Simulation summary

When the (N_O + Sc_Hf) complex in m-hafnium oxide (charge +1, spin 1/2, on the O site with 3 Hf at a mean 2.08 Å, about C1 symmetry, nucleus: Hf with 7 O at 2.07 to 2.26 Å, 3.1 Å from the atom with the most spin) is calculated with HSE06 (remark: the isotropic part lacks core polarization), the ¹⁷⁷Hf principal hyperfine coupling constant (smallest in magnitude) is 16.7 MHz, the ¹⁷⁷Hf A-tensor eigenvalue of intermediate magnitude is 16.8 MHz and the hafnium-177 hyperfine interaction tensor eigenvalue farthest from zero is 21.3 MHz.